Task: estimate the r2SCAN result for Y2WN4 (space group Fd-3m).
Answer: theoretical density 6.99 g/cm^3 and cohesion energy 6.34 eV/atom